* rhombohedral InGa2AgSc4 (#166), pressure: 16 GPa: DFT-r2SCAN volume 17.4 Å³/atom
* trigonal ordered Cd0.75Zn0.25S0.75Te0.25 (#156): DFT-HSE06 lattice constant a 4.189 Å, lattice constant c 13.84 Å, density 4.944 g/cm³, mean distance to the nearest neighbour 2.515 Å, shortest distance from Cd to its first shell of neighbours 2.531 Å, longest distance from Cd to its first shell of neighbours 2.820 Å
* K4Sn4As2BiSb (I4mm): DFT-HSE06 formation energy -0.21 eV/atom
* SnAsO4F (C2/m): DFT-PBEsol mean electron effective mass 0.41 m_e
* tetragonal CoRuSc4 (#97), pressure: 8 GPa: DFT-HSE06 volume 17.9 Å³/atom
* GaAl2P3 (Cc), -2% uniaxial strain along [100]: DFT-PBEsol mean electron effective mass 0.33 m_e
* tetragonal La4PTe3 (#139): DFT-PBEsol density of states within about 0.2 eV of the Fermi level 0.550 states/eV per atom, energy relative to the Cmmm structure 40.97 meV/atom
* orthorhombic ordered YTa0.5Nb0.5O4 (#30), pressure: 12 GPa: TPSS (remark: doubtful) hole mass (harmonic mean over directions) 3.450 m_e